First-principles data

Formula & System & Method & Remark & Result \\
\hline
SiH3 adsorbed on Ni-terminated δ-Ni2Si(100) (axes b < a < c) precovered with 5.7 CO per nm² & 1.05 nm² cell & r2SCAN+rVV10//rev-vdW-DF2 & the same calculation in rev-vdW-DF2 missed its lab check on clean surfaces; the layer rearranges into a higher form than its reference, and a lower one may exist & formation energy referenced to gas-phase SiH4 and H2 -1.32 eV; ΔE_ads relative to the clean surface (positive = weaker adsorption) 0.88 eV \\
rutile GeO2 (P42/mnm) with a 2.08% W fraction on the Ge sublattice (7.5×10²⁰ cm⁻³) & periodic array of neutral dopants, at the undoped r2SCAN lattice, site symmetry mmm & r2SCAN meta-GGA & not checked against measurements; another form is close in energy, and other methods may prefer it & mean linear eigenstrain of the cell 0.200 %; c-axis lattice strain upon cell relaxation 0.313 %; relative change in lattice parameter perpendicular to c at zero stress 0.143 %; Δa/a per unit doping concentration 2.67 Å³; calculated ΔEg from dopant-induced strain only -0.091 eV \\